Simulation summary

[r²SCAN] Ti2TaO6 (space group P-31m): net magnetic moment μ = 0.11 μB/atom
[HSE06] inverse spinel Zn2SnO4 (space group Imma): net magnetic moment μ = 0.00 μB/atom
[r2SCAN+rVV10] Gadox (Gd2O2S): net magnetic moment μ = 0.00 μB/atom
[vdW-DF3-opt2] HfTe3 (space group P21/m): net magnetic moment μ = 0.00 μB/atom
[r²SCAN] ZrSn2O6 (space group P42/mnm): net magnetic moment μ = 0.00 μB/atom
[LDA] L21 Au2HfIn: net magnetic moment μ = 0.00 μB/atom
[r²SCAN] Ti6Ni7Ga16 (space group Fm-3m): net magnetic moment μ = 0.00 μB/atom
[r2SCAN+U] Sc2Ti2O7 (space group C2/m): net magnetic moment μ = 0.00 μB/atom
[r2SCAN+U] Ca6TiO8 (space group Fm-3m): net magnetic moment μ = 0.00 μB/atom
[r2SCAN+U] Zr2SnO6 (space group C2/m): net magnetic moment μ = 0.00 μB/atom
[r²SCAN] TiTaSnC (space group P63mc): net magnetic moment μ = 0.00 μB/atom
[r²SCAN] Ag8In3 (space group C2/m): net magnetic moment μ = 0.00 μB/atom
[r²SCAN] VRuP2 (space group Pmc21): net magnetic moment μ = 0.00 μB/atom
[r²SCAN] Ir2ZnAl (space group P4/mmm): net magnetic moment μ = 0.00 μB/atom
[r²SCAN] LaAuSb2 (space group P4/nmm): net magnetic moment μ = 0.00 μB/atom
[rev-vdW-DF2] InSiSe3 (space group R-3): net magnetic moment μ = 0.00 μB/atom
[r2SCAN0] Sr24Hf5TiO36 (space group P-3): net magnetic moment μ = 0.00 μB/atom
[optB88-vdW] α-GeS: net magnetic moment μ = 0.00 μB/atom
[r²SCAN] YNi4Pt (space group Cmmm): net magnetic moment μ = 0.31 μB/atom
[r2SCAN+rVV10] Mg2Zn11 (space group Pm-3): net magnetic moment μ = 0.00 μB/atom
[vdW-DF-cx] HfTeSe4 (space group P2/m): net magnetic moment μ = 0.00 μB/atom
[r²SCAN] ScSb5 (space group P21/m): net magnetic moment μ = 0.00 μB/atom
[r²SCAN] BaMgF4 (space group Cmcm): net magnetic moment μ = 0.00 μB/atom
[r2SCAN+rVV10] SrSnS3 (space group Pnma): net magnetic moment μ = 0.00 μB/atom
[r²SCAN] Sc2CSb (space group P63/mmc): net magnetic moment μ = 0.00 μB/atom
[r2SCANh] MgZn15Ge16As8P24 (space group P1): net magnetic moment μ = 0.00 μB/atom
[r²SCAN] NbNiAs (space group Pnma): net magnetic moment μ = 0.00 μB/atom
[r²SCAN] W3CoB3 (space group Cmcm): net magnetic moment μ = 0.00 μB/atom
[r2SCAN+rVV10] Mg5Te4S (space group I-4): net magnetic moment μ = 0.00 μB/atom
[r2SCAN+rVV10] In2SbAs (space group P-4m2): net magnetic moment μ = 0.00 μB/atom
[r2SCANh] MgZnSeS (space group P3m1): net magnetic moment μ = 0.00 μB/atom
[r²SCAN] SrAu5Zn (space group I-4m2): net magnetic moment μ = 0.00 μB/atom